the gas-phase reaction BCl2(NHtBu) → BCl2 + NHtBu was studied in a collision-limit estimate on ωB97M(2)//PBE0-D3(BJ) (remark: not checked against measurements), where its log₁₀ of the upper-bound high-pressure-limit rate coefficient in s⁻¹ at 200 °C equals -40.3, its log₁₀ of the upper-bound high-pressure-limit rate coefficient in s⁻¹ at 300 °C equals -29.8 and its log₁₀ of the upper-bound high-pressure-limit rate coefficient in s⁻¹ at 400 °C equals -22.3. Within a collision-limit estimate on r2SCAN-D4//PBE0-D3(BJ), the gas-phase reaction Fe(Me-amd)2 → Fe(Me-amd) + Me-amd (Me-amd: N,N'-dimethylacetamidinato) (remark: not checked against measurements; a ground state's spin is unsure) is found to have a log₁₀ of the upper-bound high-pressure-limit rate coefficient in s⁻¹ at 200 °C of -22.3, a log₁₀ of the upper-bound high-pressure-limit rate coefficient in s⁻¹ at 300 °C of -15.0 and a log₁₀ of the upper-bound high-pressure-limit rate coefficient in s⁻¹ at 400 °C of -9.9. the gas-phase reaction AlMe2I → AlMeI + Me was studied in a collision-limit estimate on ωB97M(2)//PBE0-D3(BJ) (remark: not checked against measurements), where its log₁₀ of the upper-bound high-pressure-limit rate coefficient in s⁻¹ at 200 °C equals -20.2, its log₁₀ of the upper-bound high-pressure-limit rate coefficient in s⁻¹ at 300 °C equals -13.6 and its log₁₀ of the upper-bound high-pressure-limit rate coefficient in s⁻¹ at 400 °C equals -8.9. Within a collision-limit estimate on PBE0-D3(BJ), the gas-phase reaction Be(OiPr)2 → Be(OiPr) + OiPr (remark: not checked against measurements) is found to have a log₁₀ of the upper-bound high-pressure-limit rate coefficient in s⁻¹ at 200 °C of -35.1, a log₁₀ of the upper-bound high-pressure-limit rate coefficient in s⁻¹ at 300 °C of -25.6 and a log₁₀ of the upper-bound high-pressure-limit rate coefficient in s⁻¹ at 400 °C of -18.9. Within a collision-limit estimate on CCSD(T)//PBE0-D3(BJ), the gas-phase reaction ScEtCl2 → ScCl2 + Et (remark: not checked against measurements) is found to have a log₁₀ of the upper-bound high-pressure-limit rate coefficient in s⁻¹ at 200 °C of -12.9, a log₁₀ of the upper-bound high-pressure-limit rate coefficient in s⁻¹ at 300 °C of -7.3 and a log₁₀ of the upper-bound high-pressure-limit rate coefficient in s⁻¹ at 400 °C of -3.4. the gas-phase reaction Ir(Me-amd)(cod) → Ir(Me-amd) + cod (Me-amd: N,N'-dimethylacetamidinato, cod: 1,5-cyclooctadiene) was studied in a collision-limit estimate on r2SCAN-D4//PBE0-D3(BJ) (remark: not checked against measurements), where its log₁₀ of the upper-bound high-pressure-limit rate coefficient in s⁻¹ at 200 °C equals -33.3, its log₁₀ of the upper-bound high-pressure-limit rate coefficient in s⁻¹ at 300 °C equals -23.8 and its log₁₀ of the upper-bound high-pressure-limit rate coefficient in s⁻¹ at 400 °C equals -17.2. the gas-phase reaction Ti(NiPr2)(OMe)3 → Ti(OMe)3 + NiPr2 was studied in a collision-limit estimate on ωB97M(2)//PBE0-D3(BJ) (remark: not checked against measurements), where its log₁₀ of the upper-bound high-pressure-limit rate coefficient in s⁻¹ at 200 °C equals -11.1, its log₁₀ of the upper-bound high-pressure-limit rate coefficient in s⁻¹ at 300 °C equals -5.3 and its log₁₀ of the upper-bound high-pressure-limit rate coefficient in s⁻¹ at 400 °C equals -1.3. Within a collision-limit estimate on CCSD(T)//PBE0-D3(BJ), the gas-phase reaction Se(SiH3)Cl → SeCl + SiH3 (remark: not checked against measurements) is found to have a log₁₀ of the upper-bound high-pressure-limit rate coefficient in s⁻¹ at 200 °C of -15.2, a log₁₀ of the upper-bound high-pressure-limit rate coefficient in s⁻¹ at 300 °C of -9.6 and a log₁₀ of the upper-bound high-pressure-limit rate coefficient in s⁻¹ at 400 °C of -5.6. the gas-phase reaction Ni(CO)3(PEt3) → Ni(CO)3 + PEt3 was studied in a collision-limit estimate on CCSD(T)//PBE0-D3(BJ) (remark: not checked against measurements; the program warned about an electronic state), where its log₁₀ of the upper-bound high-pressure-limit rate coefficient in s⁻¹ at 200 °C equals 1.4, its log₁₀ of the upper-bound high-pressure-limit rate coefficient in s⁻¹ at 300 °C equals 4.6 and its log₁₀ of the upper-bound high-pressure-limit rate coefficient in s⁻¹ at 400 °C equals 6.8. Within a collision-limit estimate on ωB97M(2)//PBE0-D3(BJ), the gas-phase reaction ZnCl → Zn + Cl (remark: not checked against measurements) is found to have a log₁₀ of the upper-bound high-pressure-limit rate coefficient in s⁻¹ at 200 °C of -9.0, a log₁₀ of the upper-bound high-pressure-limit rate coefficient in s⁻¹ at 300 °C of -5.0 and a log₁₀ of the upper-bound high-pressure-limit rate coefficient in s⁻¹ at 400 °C of -2.1. the gas-phase reaction SiMe3Et → SiMe2Et + Me was studied in a collision-limit estimate on PBE0-D3(BJ) (remark: not checked against measurements), where its log₁₀ of the upper-bound high-pressure-limit rate coefficient in s⁻¹ at 200 °C equals -22.1, its log₁₀ of the upper-bound high-pressure-limit rate coefficient in s⁻¹ at 300 °C equals -15.0 and its log₁₀ of the upper-bound high-pressure-limit rate coefficient in s⁻¹ at 400 °C equals -10.0. the gas-phase reaction SeCl(OMe) → SeCl + OMe was studied in a collision-limit estimate on PBE0-D3(BJ) (remark: not checked against measurements), where its log₁₀ of the upper-bound high-pressure-limit rate coefficient in s⁻¹ at 200 °C equals -6.2, its log₁₀ of the upper-bound high-pressure-limit rate coefficient in s⁻¹ at 300 °C equals -2.1 and its log₁₀ of the upper-bound high-pressure-limit rate coefficient in s⁻¹ at 400 °C equals 0.8. Within a collision-limit estimate on ωB97M-V//PBE0-D3(BJ), the gas-phase reaction BH3(NH3) → BH3 + NH3 (remark: not checked against measurements) is found to have a log₁₀ of the upper-bound high-pressure-limit rate coefficient in s⁻¹ at 200 °C of 4.6, a log₁₀ of the upper-bound high-pressure-limit rate coefficient in s⁻¹ at 300 °C of 6.8 and a log₁₀ of the upper-bound high-pressure-limit rate coefficient in s⁻¹ at 400 °C of 8.4. Within a collision-limit estimate on ωB97M(2)//PBE0-D3(BJ), the gas-phase reaction Hf(OSiMe3)4 → Hf(OSiMe3)3 + OSiMe3 (remark: not checked against measurements) is found to have a log₁₀ of the upper-bound high-pressure-limit rate coefficient in s⁻¹ at 200 °C of -43.4, a log₁₀ of the upper-bound high-pressure-limit rate coefficient in s⁻¹ at 300 °C of -32.1 and a log₁₀ of the upper-bound high-pressure-limit rate coefficient in s⁻¹ at 400 °C of -24.2. Within a collision-limit estimate on CCSD(T)//PBE0-D3(BJ), the gas-phase reaction Ca(MeCp)2 → Ca(MeCp) + MeCp (remark: not checked against measurements) is found to have a log₁₀ of the upper-bound high-pressure-limit rate coefficient in s⁻¹ at 200 °C of -22.3, a log₁₀ of the upper-bound high-pressure-limit rate coefficient in s⁻¹ at 300 °C of -14.9 and a log₁₀ of the upper-bound high-pressure-limit rate coefficient in s⁻¹ at 400 °C of -9.7. the gas-phase reaction SbCl2(NCO) → SbCl2 + NCO was studied in a collision-limit estimate on ωB97M-V//PBE0-D3(BJ) (remark: not checked against measurements), where its log₁₀ of the upper-bound high-pressure-limit rate coefficient in s⁻¹ at 200 °C equals -17.3, its log₁₀ of the upper-bound high-pressure-limit rate coefficient in s⁻¹ at 300 °C equals -11.1 and its log₁₀ of the upper-bound high-pressure-limit rate coefficient in s⁻¹ at 400 °C equals -6.8. Within a collision-limit estimate on r2SCAN-D4//PBE0-D3(BJ), the gas-phase reaction BiCl2(OSiMe3) → BiCl2 + OSiMe3 (remark: not checked against measurements) is found to have a log₁₀ of the upper-bound high-pressure-limit rate coefficient in s⁻¹ at 200 °C of -14.6, a log₁₀ of the upper-bound high-pressure-limit rate coefficient in s⁻¹ at 300 °C of -8.6 and a log₁₀ of the upper-bound high-pressure-limit rate coefficient in s⁻¹ at 400 °C of -4.4. the gas-phase reaction AuCl(NMe3) → AuCl + NMe3 was studied in a collision-limit estimate on CCSD(T)//PBE0-D3(BJ) (remark: not checked against measurements), where its log₁₀ of the upper-bound high-pressure-limit rate coefficient in s⁻¹ at 200 °C equals -5.4, its log₁₀ of the upper-bound high-pressure-limit rate coefficient in s⁻¹ at 300 °C equals -1.3 and its log₁₀ of the upper-bound high-pressure-limit rate coefficient in s⁻¹ at 400 °C equals 1.6. Within a collision-limit estimate on ωB97M(2)//PBE0-D3(BJ), the gas-phase reaction MgCl(OMe) → MgCl + OMe (remark: not checked against measurements) is found to have a log₁₀ of the upper-bound high-pressure-limit rate coefficient in s⁻¹ at 200 °C of -23.8, a log₁₀ of the upper-bound high-pressure-limit rate coefficient in s⁻¹ at 300 °C of -16.5 and a log₁₀ of the upper-bound high-pressure-limit rate coefficient in s⁻¹ at 400 °C of -11.4. Within a collision-limit estimate on CCSD(T)//PBE0-D3(BJ), the gas-phase reaction Si(NMe2)(OiPr)3 → Si(NMe2)(OiPr)2 + OiPr (remark: not checked against measurements) is found to have a log₁₀ of the upper-bound high-pressure-limit rate coefficient in s⁻¹ at 200 °C of -37.5, a log₁₀ of the upper-bound high-pressure-limit rate coefficient in s⁻¹ at 300 °C of -27.3 and a log₁₀ of the upper-bound high-pressure-limit rate coefficient in s⁻¹ at 400 °C of -20.1. the gas-phase reaction Ru(allyl)2(CO)2 → Ru(allyl)(CO)2 + allyl was studied in a collision-limit estimate on ωB97M-V//PBE0-D3(BJ) (remark: not checked against measurements; unsure, as CCSD(T) disagrees), where its log₁₀ of the upper-bound high-pressure-limit rate coefficient in s⁻¹ at 200 °C equals -5.6, its log₁₀ of the upper-bound high-pressure-limit rate coefficient in s⁻¹ at 300 °C equals -1.0 and its log₁₀ of the upper-bound high-pressure-limit rate coefficient in s⁻¹ at 400 °C equals 2.2. Within a collision-limit estimate on ωB97M-V//PBE0-D3(BJ), the gas-phase reaction AlH2 → AlH + H (remark: not checked against measurements) is found to have a log₁₀ of the upper-bound high-pressure-limit rate coefficient in s⁻¹ at 200 °C of -5.9, a log₁₀ of the upper-bound high-pressure-limit rate coefficient in s⁻¹ at 300 °C of -2.2 and a log₁₀ of the upper-bound high-pressure-limit rate coefficient in s⁻¹ at 400 °C of 0.4. the gas-phase reaction Al(NMe2)(OiPr)2 → Al(OiPr)2 + NMe2 was studied in a collision-limit estimate on CCSD(T)//PBE0-D3(BJ) (remark: not checked against measurements), where its log₁₀ of the upper-bound high-pressure-limit rate coefficient in s⁻¹ at 200 °C equals -23.2, its log₁₀ of the upper-bound high-pressure-limit rate coefficient in s⁻¹ at 300 °C equals -15.7 and its log₁₀ of the upper-bound high-pressure-limit rate coefficient in s⁻¹ at 400 °C equals -10.4. the gas-phase reaction Ir(hfac)(C2H4)2 → Ir(C2H4)2 + hfac (hfac: hexafluoroacetylacetonato) was studied in a collision-limit estimate on CCSD(T)//PBE0-D3(BJ) (remark: not checked against measurements), where its log₁₀ of the upper-bound high-pressure-limit rate coefficient in s⁻¹ at 200 °C equals -22.9, its log₁₀ of the upper-bound high-pressure-limit rate coefficient in s⁻¹ at 300 °C equals -15.1 and its log₁₀ of the upper-bound high-pressure-limit rate coefficient in s⁻¹ at 400 °C equals -9.7. Within a collision-limit estimate on ωB97M(2)//PBE0-D3(BJ), the gas-phase reaction Pb(OH)4 → Pb(OH)3 + OH (remark: not checked against measurements) is found to have a log₁₀ of the upper-bound high-pressure-limit rate coefficient in s⁻¹ at 200 °C of -10.3, a log₁₀ of the upper-bound high-pressure-limit rate coefficient in s⁻¹ at 300 °C of -5.4 and a log₁₀ of the upper-bound high-pressure-limit rate coefficient in s⁻¹ at 400 °C of -1.9. the gas-phase reaction SnH2(NH3) → SnH2 + NH3 was studied in a collision-limit estimate on ωB97M(2)//PBE0-D3(BJ) (remark: not checked against measurements), where its log₁₀ of the upper-bound high-pressure-limit rate coefficient in s⁻¹ at 200 °C equals 7.3, its log₁₀ of the upper-bound high-pressure-limit rate coefficient in s⁻¹ at 300 °C equals 8.9 and its log₁₀ of the upper-bound high-pressure-limit rate coefficient in s⁻¹ at 400 °C equals 10.0. Within a collision-limit estimate on r2SCAN-D4//PBE0-D3(BJ), the gas-phase reaction InMe3(py) → InMe3 + pyridine (py: pyridine) (remark: not checked against measurements) is found to have a log₁₀ of the upper-bound high-pressure-limit rate coefficient in s⁻¹ at 200 °C of 10.0, a log₁₀ of the upper-bound high-pressure-limit rate coefficient in s⁻¹ at 300 °C of 11.3 and a log₁₀ of the upper-bound high-pressure-limit rate coefficient in s⁻¹ at 400 °C of 12.3. the gas-phase reaction CBr → C + Br was studied in a collision-limit estimate on r2SCAN-D4//PBE0-D3(BJ) (remark: not checked against measurements), where its log₁₀ of the upper-bound high-pressure-limit rate coefficient in s⁻¹ at 200 °C equals -23.2, its log₁₀ of the upper-bound high-pressure-limit rate coefficient in s⁻¹ at 300 °C equals -16.5 and its log₁₀ of the upper-bound high-pressure-limit rate coefficient in s⁻¹ at 400 °C equals -11.8. the gas-phase reaction GeMeF3 → GeF3 + Me was studied in a collision-limit estimate on CCSD(T)//PBE0-D3(BJ) (remark: not checked against measurements), where its log₁₀ of the upper-bound high-pressure-limit rate coefficient in s⁻¹ at 200 °C equals -22.4, its log₁₀ of the upper-bound high-pressure-limit rate coefficient in s⁻¹ at 300 °C equals -15.3 and its log₁₀ of the upper-bound high-pressure-limit rate coefficient in s⁻¹ at 400 °C equals -10.3. Within a collision-limit estimate on CCSD(T)//PBE0-D3(BJ), the gas-phase reaction Ge(NHMe)4 → Ge(NHMe)3 + NHMe (remark: not checked against measurements) is found to have a log₁₀ of the upper-bound high-pressure-limit rate coefficient in s⁻¹ at 200 °C of -18.1, a log₁₀ of the upper-bound high-pressure-limit rate coefficient in s⁻¹ at 300 °C of -11.5 and a log₁₀ of the upper-bound high-pressure-limit rate coefficient in s⁻¹ at 400 °C of -6.8. Within a collision-limit estimate on r2SCAN-D4//PBE0-D3(BJ), the gas-phase reaction IrF3 → IrF2 + F (remark: not checked against measurements) is found to have a log₁₀ of the upper-bound high-pressure-limit rate coefficient in s⁻¹ at 200 °C of -20.2, a log₁₀ of the upper-bound high-pressure-limit rate coefficient in s⁻¹ at 300 °C of -13.9 and a log₁₀ of the upper-bound high-pressure-limit rate coefficient in s⁻¹ at 400 °C of -9.5. Within a collision-limit estimate on PBE0-D3(BJ), the gas-phase reaction GaMe2(OMe) → GaMe2 + OMe (remark: not checked against measurements) is found to have a log₁₀ of the upper-bound high-pressure-limit rate coefficient in s⁻¹ at 200 °C of -22.9, a log₁₀ of the upper-bound high-pressure-limit rate coefficient in s⁻¹ at 300 °C of -15.7 and a log₁₀ of the upper-bound high-pressure-limit rate coefficient in s⁻¹ at 400 °C of -10.6.